Computed values

Formula	Case	Theory	Remark	Infrared intensity (per cell, field normal to the surface) [km/mol]
AlN(10-10) surface with each top-layer Al capped by one OH and each top-layer N by one H	band of the O-H stretch of OH bonded to Al (one mode per cell) at the reacting site after the step O-H* + HfCl4 → O-HfCl3* + HCl, cell covering 0.9 square nanometres	r2SCAN+rVV10	not checked against measurements; the product may have lower forms	34
Si(110) covered with hydrogen except at the reacting site	band of the Si-H stretch of SiH bonded to Si (one mode per cell) at the reacting site after the step SiH3* → SiH* + H2(g) (at two bonded surface atoms (Si-SiH3 and Si-H)), cell covering 1.3 square nanometres	rev-vdW-DF2	not checked against measurements; the product may have lower forms	6.8